Compound	Symmetry	Case	Theory	Result	expt.
HfZr2N3	P-3m1	fluorine incorporated on the nitrogen sublattice (F_{N}) (next to 3 Hf and 3 Zr), sublattice concentration 1/12	PBEsol	lattice parameter a 3.223 Å; unit cell dimension c 7.870 Å; ⟨d⟩ from the doped site to its 6 NNs 2.416 Å; lattice volume change on a per-atom basis 1.291 %	-
YScAlN3	P3m1	carbon incorporated on the nitrogen sublattice (C_{N}) (next to 3 Al and 3 Sc), sublattice concentration 1/12	PBE	lattice parameter a 3.234 Å; unit cell dimension c 7.737 Å; ⟨d⟩ from the doped site to its 6 NNs 2.248 Å; lattice volume change on a per-atom basis 1.114 %	-
Li2Si	R-3m	zinc incorporated on the lithium sublattice (Zn_{Li}) (11-fold site), sublattice concentration 1/16	PBEsol	lattice parameter a 4.326 Å; unit cell dimension c 18.08 Å; ⟨d⟩ from the doped site to its 11 NNs 2.828 Å; lattice volume change on a per-atom basis -2.217 %	-
TaSnSe4	P2/m	-	PBE+D3(BJ)	lattice parameter a 5.902 Å; cell length b 3.628 Å; unit cell dimension c 6.765 Å; crystallographic density Dx 7.058 g/cm^3; cell angle beta (conventional cell) 91.25 °; mean interlayer distance 5.901 Å	-
Cs2FI	P4/mbm	tellurium incorporated on the iodine sublattice (Te_{I}), sublattice concentration 1/8	r2SCAN	lattice parameter a 8.917 Å; unit cell dimension c 4.181 Å; ⟨d⟩ from the doped site to its 14 NNs 4.176 Å; lattice volume change on a per-atom basis 0.478 %	-
ordered Ga0.5Al0.5Se0.5S0.5	P3m1	-	PBE+D3(BJ)	lattice parameter a 3.668 Å; unit cell dimension c 15.91 Å	-
ordered Mg0.25Cd0.75S	P21/m	-	PBEsol	lattice parameter a 6.558 Å; cell length b 3.787 Å; unit cell dimension c 12.56 Å; crystallographic density Dx 5.296 g/cm^3; average nearest-neighbour interatomic distance 2.656 Å; cell angle beta (conventional cell) 99.98 °	-
rhombohedral perovskite LaCoO3	-	-	PBEsol	lattice parameter a 5.403 Å; unit cell dimension c 12.82 Å	a = 5.444, c = 13.096 Å (trigonal perovskite)
CoNi2Si6	Immm	Cu substituting for Si (next to 2 Co and 2 Ni), 1 in 24	PBEsol	lattice parameter a 3.768 Å; cell length b 5.367 Å; unit cell dimension c 11.34 Å; ⟨d⟩ from the doped site to its 4 NNs 2.446 Å; lattice volume change on a per-atom basis 0.127 %	-
ordered W0.5Mo0.5SeTe	P3m1	vanadium incorporated on the tungsten sublattice, sublattice concentration 1/4	r2SCAN+D3(BJ)	lattice parameter a 3.429 Å; unit cell dimension c 13.43 Å; ⟨d⟩ from the doped site to its 6 NNs 2.582 Å; lattice volume change on a per-atom basis -0.545 %	-
Sr2ScNbO6	I4/m	-	PBE	lattice parameter a 5.705 Å; unit cell dimension c 8.208 Å	-
Ti3TaSi4	Pmmm	-	PBEsol	lattice parameter a 3.564 Å; cell length b 4.332 Å; unit cell dimension c 7.544 Å; crystallographic density Dx 6.230 g/cm^3; average nearest-neighbour interatomic distance 2.587 Å; average distance from Ta to its 12 nearest neighbors 2.766 Å	-